First-principles data

Formula & Symmetry & Case & Method & Remark & Result \\
\hline
alpha-quartz silica & P3$_2$21 & substitutional C on the Si site complexed with substitutional B on the Si site, charge 0, C1 symmetry, local vibrational mode: the 3rd highest of 6 & DFT-r2SCAN & - & KE(defect B)/KE(mode) 0.51; fraction of the mode's kinetic energy on one O atom 1.38 Å from the defect B atom 0.13; proportion of the vibrational mode's kinetic energy carried by an O neighbour 1.36 Å away from the B of the defect (greater share of 2 such neighbours) 0.12; proportion of the vibrational mode's kinetic energy carried by an O neighbour 1.36 Å away from the B of the defect (lesser share of 2 such neighbours) 0.12; angle between the c axis and the displacement of the defect B atom 62 deg \\
beta-silicon nitride & - & substitutional P on the Si site complexed with substitutional P on the Si site, charge 0, Cs symmetry, local vibrational mode: the highest of 4, mainly a stretch of N-P & DFT-r2SCAN & - & fraction of the mode's kinetic energy on one N atom 1.54 Å from the defect P atom 0.74; KE(defect P)/KE(mode) 0.18; mode KE fraction on one nearby Si 0.03 \\
diamond cubic Si & Fd-3m & interstitial N next to interstitial N, charge 0, C2h symmetry, local vibrational mode: the highest of 8, shared by the defect's N and N & DFT-r2SCAN & - & proportion of the vibrational mode's kinetic energy carried by one atom of the defect's nitrogen pair 0.45; proportion of the vibrational mode's kinetic energy carried by the other atom of the defect's N pair 0.45; mode KE fraction on one Si at 1.73 Å from defect N (higher of 2 values) 0.04; mode KE fraction on one Si at 1.73 Å from defect N (lower of 2 values) 0.04; angle between ⟨111⟩ and the displacement of one of the two N atoms in the defect 13 deg \\
monoclinic hafnia & P2$_1$/c & substitutional S on the O site complexed with substitutional C on the O site, charge +4, at a 3-fold site of O, C1 symmetry, local vibrational mode: the 2nd highest of 3, mainly a stretch of O-C & DFT-r2SCAN & - & KE(defect C)/KE(mode) 0.68; fraction of the mode's kinetic energy on one O atom 1.34 Å from the defect C atom 0.27; fraction of the mode's kinetic energy on one O atom 1.30 Å from the defect C atom 0.03 \\
gallium nitride (GaN) & - & H in an interstitial position complexed with substitutional B on the Ga site, charge +1, Cs symmetry, local vibrational mode: the 3rd highest of 13 & DFT-r2SCAN & - & KE(defect B)/KE(mode) 0.61; fraction of the mode's kinetic energy on an N atom 1.52 Å from the defect's B (largest fraction among 3 such atoms) 0.11; KE(defect H)/KE(mode) 0.10; fraction of the mode's kinetic energy on an N atom 1.52 Å from the defect's B (2nd largest fraction among 3 such atoms) 0.07; mode kinetic energy fraction on N at 1.52 Å from the defect B atom (3rd highest value among 3 such neighbors) 0.05; angle between the c axis and the displacement of the defect B atom 20 deg \\
zinc oxide (ZnO) & - & H in an interstitial position complexed with substitutional Li on the Zn site, charge 0, C3v symmetry, local vibrational mode: the 5th highest of 5, 2-fold degenerate, in a phonon gap & DFT-r2SCAN & - & mode KE fraction on one Zn at 2.61 Å from defect Li (lower of 2 values) 0.06; KE(defect H)/KE(mode) 0.05; fraction of the mode's kinetic energy on one O atom 0.97 Å from the defect H atom 0.04 \\
monoclinic gallium(III) oxide & - & substitutional C on the O site, charge +4, at a 4-fold site of Ga and a 3-fold site of O, C1 symmetry, local vibrational mode: the highest of 3 found about its light atoms & DFT-r2SCAN & further local modes may be missing & KE(defect C)/KE(mode) 0.73; fraction of the mode's kinetic energy on one O atom 1.28 Å from the defect C atom 0.18; fraction of the mode's kinetic energy on one O atom 1.29 Å from the defect C atom 0.08 \\
4H-silicon carbide & P6$_3$mc & N in an interstitial position complexed with H in an interstitial position, 4H polytype, charge 0, Cs symmetry, local vibrational mode: the 8th highest of 8, mostly of atoms other than the defect's H and N, in a phonon gap & DFT-r2SCAN & - & mode KE fraction on one Si at 1.69 Å from defect N (higher of 2 values) 0.16; kinetic energy fraction of the mode localized on a C neighbor at 1.09 Å from the defect H 0.11; mode KE fraction on one Si at 1.69 Å from defect N (lower of 2 values) 0.07; fraction of the mode's kinetic energy on a nearby Si atom (larger contribution of 2 such atoms) 0.07; fractional contribution of a nearby silicon atom to the kinetic energy of the mode (lesser of 2 such contributions) 0.07; mode KE fraction on one nearby C 0.02 \\
monoclinic zirconium dioxide & - & substitutional N on the O site complexed with substitutional Ge on the Zr site, charge +3, at a 3-fold site of O, C1 symmetry, local vibrational mode: the only one & DFT-r2SCAN & - & KE(defect N)/KE(mode) 0.55; fraction of the mode's kinetic energy on one O atom 1.40 Å from the defect N atom 0.31; fraction of the mode's kinetic energy on one O atom 1.44 Å from the defect N atom 0.12 \\
copper(I) oxide (Cu$_2$O) & Pn-3m & H in an interstitial position complexed with substitutional Na on the Cu site, charge 0, C1 but nearly Cs symmetry, local vibrational mode: the 2nd highest of 3 & DFT-r2SCAN & - & KE(defect H)/KE(mode) 0.95; angular deviation from ⟨110⟩ of the motion of the hydrogen atom in the defect 17 deg \\
HZO (HfZrO$_4$) & Pc & H in an interstitial position complexed with substitutional Ta on the Hf site, polar orthorhombic phase, Hf and Zr in alternate (001) planes, charge 0, C1 symmetry, local vibrational mode: the 2nd highest of 3 & DFT-r2SCAN & - & KE(defect H)/KE(mode) 0.94; fraction of the mode's kinetic energy on one O atom 2.10 Å from the defect H atom 0.03 \\
h-boron nitride & P6$_3$/mmc & H in an interstitial position complexed with substitutional C on the N site, at the measured lattice, charge 0, C3v symmetry, local vibrational mode: the only one, mainly a stretch of C-H & DFT-r2SCAN & - & KE(defect H)/KE(mode) 0.94; KE(defect C)/KE(mode) 0.06; angle between the c axis and the displacement of the defect H atom 0 deg \\
zinc-blende SiGe & - & H in an interstitial position complexed with substitutional Ga on the Si site, an ordered alloy, charge 0, Cs symmetry, local vibrational mode: the highest of 4 found about its light atoms, mainly a stretch of Ge-H & DFT-r2SCAN & - & KE(defect H)/KE(mode) 0.99; angular deviation from ⟨111⟩ of the motion of the hydrogen atom in the defect 2 deg \\
hafnon (hafnium silicate) & - & H in an interstitial position complexed with antisite Si on the Hf sublattice, charge +1, C1 symmetry, local vibrational mode: the 3rd highest of 3, a bend or wag of H across its bond to O, in a phonon gap & DFT-r2SCAN & - & KE(defect H)/KE(mode) 0.52; fraction of the mode's kinetic energy on a nearby O atom (larger contribution of 2 such atoms) 0.07; fraction of the mode's kinetic energy on one O atom 1.00 Å from the defect H atom 0.07; mode KE fraction on one nearby Si 0.06; fractional contribution of a nearby oxygen atom to the kinetic energy of the mode (lesser of 2 such contributions) 0.06; angle between the c axis and the displacement of the defect H atom 65 deg \\
sapphire (aluminum oxide) & - & H in an interstitial position complexed with substitutional N on the O site, charge +1, C1 symmetry, local vibrational mode: the highest of 2, mainly a stretch of N-H & DFT-r2SCAN & - & KE(defect H)/KE(mode) 0.94; KE(defect N)/KE(mode) 0.06; angle between the c axis and the displacement of the defect H atom 42 deg \\
germanium (Ge) & - & substitutional Si impurity complexed with a substitutional N impurity, at the measured lattice, charge 0, Cs symmetry, local vibrational mode: the 3rd highest of 5, mainly a stretch of Ge-Si & DFT-r2SCAN & - & KE(defect Si)/KE(mode) 0.77; kinetic energy fraction of the mode localized on a Ge neighbor at 2.42 Å from the defect Si 0.14; KE(defect N)/KE(mode) 0.05; angular deviation from ⟨111⟩ of the motion of the silicon atom in the defect 5 deg \\